A15 V₃Au [Pm3̄n]; HSE06; Poisson's ratio (Hill average) 0.283; longitudinal speed of sound in a polycrystal 5.881 km/s; transverse speed of sound in a polycrystal 3.236 km/s; elastic Debye temperature 445.2 K
C12H12N2Te2 [P-1], +3% uniaxial strain along [001]; rVV10; hole mass (harmonic mean over directions) 1.123 m_e; energy relative to the unstrained cell 0.294 meV/atom; uniaxial stress, positive in tension 0.273 GPa